DFT results

La3ScO6(01-12) surface (R-3), terminated by O (out of LaO2) over LaO (out of LaO2) and La, from the bulk band edges / HSE06 / valence band maximum below the vacuum level 6.26 eV
Sr2Ni(SeO3)3(1-10) surface (P-1), terminated by O over SeO, from the bulk band edges / HSE06 / valence band maximum below the vacuum level 6.80 eV
Ba3SrRu2O9(010) surface (C2/c), terminated by 2 Ba (out of Ba2Ru2) over 2 O, 2 O, 2 Ru (out of Ba2Ru2) and 4 O, from the bulk band edges / r²SCAN / valence band maximum below the vacuum level 3.41 eV
Li2FeSiO4 (Pmn21), (120) surface, ending in Li over FeO, half a plane of O and LiO, from the bulk band edges / r2SCAN+U / valence band maximum below the vacuum level 4.38 eV
Ba4HfO6(01-12) surface (R-3c), terminated by O over 2 Ba, O, O, Ba and O, from the bulk band edges / r²SCAN / valence band maximum below the vacuum level 2.85 eV
ordered Mg0.5Hg0.5O(01-12) surface (R-3m), terminated by O over MgHg, from the bulk band edges / r²SCAN / valence band maximum below the vacuum level 6.08 eV
Zn2SnSiAs4 (I-4), (110) surface, ending in ZnSnAs2 over As, from the bulk band edges / HSE06 / valence band maximum below the vacuum level 5.27 eV
IrAs3 (Im-3), (110) surface, ending in half a plane of As over 2 As, from the bulk band edges / HSE06 / valence band maximum below the vacuum level 4.52 eV
ordered Mg0.5Zn0.5SiAs2(110) surface (I-4), terminated by MgSiAs2 over As, from the bulk band edges / HSE06 / valence band maximum below the vacuum level 5.31 eV
β-Si3N4 (P63/m), (10-10) surface, ending in Si over N, from the bulk band edges / r²SCAN / valence band maximum below the vacuum level 6.40 eV
La3CrWO6S3(10-10) surface (P6_3/m), terminated by half a plane of Cr over S, from the bulk band edges / r²SCAN / valence band maximum below the vacuum level 5.24 eV
BiAuOTe(102) surface (P4/nmm), terminated by AuO over Te, from the bulk band edges / HSE06 / valence band maximum below the vacuum level 4.74 eV
IrGa3(100) surface (P4_2/mnm), terminated by half a plane of Ga over 2 Ga and Ir, from the bulk band edges / HSE06 / valence band maximum below the vacuum level 4.36 eV
Sr2La2Cr3MoO12(001) surface (C2/m), terminated by half a plane of Cr over O, from the bulk band edges / HSE06 / valence band maximum below the vacuum level 3.39 eV
UO2(SeO3) (P21/m), (10-1) surface, ending in Se (out of O2Se) over 2 O, 2 O (out of O2Se) and O, from the bulk band edges / HSE06 / valence band maximum below the vacuum level 8.08 eV
ordered Rb0.5Na3.5CoO3(110) surface (C2/m), terminated by half a plane of Rb over Na, from the bulk band edges / HSE06 / valence band maximum below the vacuum level 2.94 eV
SrY2RhO6(11-1) surface (P2_1/c), terminated by O over Y2O and O, from the bulk band edges / HSE06 / valence band maximum below the vacuum level 4.12 eV
TlTaS3 (Pnma), (100) surface, ending in Tl (out of TlS) over S, half a plane of S, Ta, TlS, S (out of TlS) and Ta, from the bulk band edges / HSE06 / valence band maximum below the vacuum level 4.68 eV
AgGaTeSe (I212121), (101) surface, ending in Ag over Se, from the bulk band edges / r2SCAN+rVV10 / valence band maximum below the vacuum level 5.33 eV
Zn2InGaO5(10-12) surface (P6_3/mmc), terminated by half a plane of O over O, half a plane of Ga, Zn, half a plane of O and O, from the bulk band edges / r²SCAN / valence band maximum below the vacuum level 6.29 eV
AgFe2Mo3O12(100) surface (P-1), terminated by O over O and Ag, from the bulk band edges / r2SCAN+U / valence band maximum below the vacuum level 6.17 eV
CaCo(CO3)2(10-14) surface (R-3), terminated by O over O and C, from the bulk band edges / HSE06 / valence band maximum below the vacuum level 6.91 eV
wurtzite ZnTe(10-10) surface, terminated by ZnTe over ZnTe, from the bulk band edges / HSE06 / valence band maximum below the vacuum level 5.61 eV [observed: ZnTe (phase not stated): ionisation energy 5.76 eV (photothreshold)]
CaHfS3(010) surface (Pnma), terminated by S over Hf, from the bulk band edges / HSE06 / valence band maximum below the vacuum level 6.80 eV
ordered Cd0.2Zn0.8Te0.8Se0.2(010) surface (Imm2), terminated by Zn over Te, Te, Zn and CdSe, from the bulk band edges / HSE06 / valence band maximum below the vacuum level 5.64 eV
Ba4In2O7(021) surface (Cmcm), terminated by half a plane of In over Ba, from the bulk band edges / r2SCAN+rVV10 / valence band maximum below the vacuum level 3.35 eV
C6H8Cl2O4Pb2(001) surface (P2_1/c), terminated by Cl (out of HOCl) over PbH (out of PbHCO), half a plane of H, HCl (out of HOCl), O (out of HOCl), half a plane of H, CO (out of PbHCO), C, C, C, C, PbHCO, 2 H, HOCl, HO (out of HOCl) and 2 H, from the bulk band edges / r2SCAN+rVV10 / valence band maximum below the vacuum level 7.41 eV
SrAlNbO5(110) surface (C2/c), terminated by Al over O, from the bulk band edges / HSE06 / valence band maximum below the vacuum level 9.49 eV
Sc2Se2S(10-1) surface (C2/m), terminated by Sc2Se2S over Sc2Se2S, from the bulk band edges / HSE06 / valence band maximum below the vacuum level 5.81 eV
rock-salt MnO(100) surface, terminated by MnO over MnO, from the bulk band edges / HSE06 / valence band maximum below the vacuum level 4.71 eV
CdIn2SiAs4(110) surface (I-42m), terminated by CdSiAs2 over As, from the bulk band edges / r2SCAN+rVV10 / valence band maximum below the vacuum level 5.33 eV
V9Te8(100) surface (P1), terminated by 2 Te over V, from the bulk band edges / r²SCAN / valence band maximum below the vacuum level 5.03 eV